- zinc-blende CuCl: PBE lattice constant a 5.425 Å [observed: a = 5.416 Å (sphalerite, 298 K)]